{"compound": "IrSbTe", "space_group": "P2₁3, No. 198", "method": "r²SCAN", "RMS displacement per Cartesian direction of Sb atoms at 0 K [pm]": 3.1, "RMS displacement per Cartesian direction of Sb atoms at 300 K [pm]": 6.0, "RMS displacement per Cartesian direction of Te atoms at 0 K [pm]": 3.1, "RMS displacement per Cartesian direction of Te atoms at 300 K [pm]": 5.9, "RMS displacement per Cartesian direction of Ir atoms at 0 K [pm]": 2.7, "RMS displacement per Cartesian direction of Ir atoms at 300 K [pm]": 5.4}
{"compound": "lithium aluminum molybdate (LiAlMo₂O₈)", "space_group": "P-1, No. 2", "method": "r²SCAN", "RMS displacement per Cartesian direction of Mo atoms at 0 K [pm]": 3.5, "RMS displacement per Cartesian direction of Mo atoms at 300 K [pm]": 8.4}
{"compound": "magnesium orthovanadate (Mg₃V₂O₈)", "space_group": "Cmce, No. 64", "method": "r²SCAN", "RMS displacement per Cartesian direction of O atoms at 0 K [pm]": 5.5, "RMS displacement per Cartesian direction of O atoms at 300 K [pm]": 7.9, "RMS displacement per Cartesian direction of Mg atoms at 0 K [pm]": 5.1, "RMS displacement per Cartesian direction of Mg atoms at 300 K [pm]": 7.5, "RMS displacement per Cartesian direction of V atoms at 0 K [pm]": 3.6, "RMS displacement per Cartesian direction of V atoms at 300 K [pm]": 6.1}
{"compound": "ordered ZnGe₀.₅Si₀.₅P₂", "space_group": "I-4, No. 82", "method": "r²SCAN", "RMS displacement per Cartesian direction of Si atoms at 0 K [pm]": 4.7, "RMS displacement per Cartesian direction of Si atoms at 300 K [pm]": 7.5, "RMS displacement per Cartesian direction of P atoms at 0 K [pm]": 4.7, "RMS displacement per Cartesian direction of P atoms at 300 K [pm]": 7.7, "RMS displacement per Cartesian direction of Zn atoms at 0 K [pm]": 4.5, "RMS displacement per Cartesian direction of Zn atoms at 300 K [pm]": 9.1}
{"compound": "SrAl2Se4", "space_group": "Cccm", "method": "r²SCAN", "RMS displacement per Cartesian direction of Al atoms at 0 K [pm]": 5.2, "RMS displacement per Cartesian direction of Al atoms at 300 K [pm]": 10.2, "RMS displacement per Cartesian direction of Se atoms at 0 K [pm]": 4.5, "RMS displacement per Cartesian direction of Se atoms at 300 K [pm]": 10.5, "RMS displacement per Cartesian direction of Sr atoms at 0 K [pm]": 4.8, "RMS displacement per Cartesian direction of Sr atoms at 300 K [pm]": 12.0}
{"compound": "Ti₃O₃N₂", "space_group": "Cmcm, No. 63", "method": "r²SCAN", "RMS displacement per Cartesian direction of N atoms at 0 K [pm]": 5.0, "RMS displacement per Cartesian direction of N atoms at 300 K [pm]": 6.4, "RMS displacement per Cartesian direction of O atoms at 0 K [pm]": 5.7, "RMS displacement per Cartesian direction of O atoms at 300 K [pm]": 8.0, "RMS displacement per Cartesian direction of Ti atoms at 0 K [pm]": 3.9, "RMS displacement per Cartesian direction of Ti atoms at 300 K [pm]": 6.1}
{"compound": "SnTiO₄", "space_group": "I4₁md, No. 109", "method": "r²SCAN", "RMS displacement per Cartesian direction of O atoms at 0 K [pm]": 5.3, "RMS displacement per Cartesian direction of O atoms at 300 K [pm]": 7.1, "RMS displacement per Cartesian direction of Ti atoms at 0 K [pm]": 4.1, "RMS displacement per Cartesian direction of Ti atoms at 300 K [pm]": 7.2, "RMS displacement per Cartesian direction of Sn atoms at 0 K [pm]": 3.0, "RMS displacement per Cartesian direction of Sn atoms at 300 K [pm]": 5.6}
{"compound": "zirconium molybdate (ZrMo₂O₈)", "space_group": "C2/m, No. 12", "method": "r²SCAN", "RMS displacement per Cartesian direction of O atoms at 0 K [pm]": 6.5, "RMS displacement per Cartesian direction of O atoms at 300 K [pm]": 11.7, "RMS displacement per Cartesian direction of Zr atoms at 0 K [pm]": 3.7, "RMS displacement per Cartesian direction of Zr atoms at 300 K [pm]": 9.1, "RMS displacement per Cartesian direction of Mo atoms at 0 K [pm]": 3.6, "RMS displacement per Cartesian direction of Mo atoms at 300 K [pm]": 8.7}
{"compound": "SrSi₆N₈", "space_group": "Imm2, No. 44", "method": "r²SCAN", "RMS displacement per Cartesian direction of N atoms at 0 K [pm]": 5.1, "RMS displacement per Cartesian direction of N atoms at 300 K [pm]": 6.9, "RMS displacement per Cartesian direction of Si atoms at 0 K [pm]": 3.9, "RMS displacement per Cartesian direction of Si atoms at 300 K [pm]": 5.4, "RMS displacement per Cartesian direction of Sr atoms at 0 K [pm]": 4.8, "RMS displacement per Cartesian direction of Sr atoms at 300 K [pm]": 11.1}